DFT results

Crystal & Case & Theory & Remark & Ruthenium 3d5/2 core-electron binding energy shift (ΔCEBE) from the same level in the substrate [eV] \\
\hline
clean RuAl(110) & surface Ru atom (bonded to 6 Al and 4 Ru, and to 3 C and Ru of the adsorbate; 0.4 Å above the adsorbate-free surface's top heavy atom) beside reacted (benzene)(1,3-cyclohexadiene)ruthenium (split into C12H13Ru (on Al and Ru) and H (on Ru)), surface coverage 1.00 nm⁻² & PBEsol ΔSCF on r2SCAN+rVV10 geometries & its lab check passed, but had no case like this; other products may be lower & 0.65 \\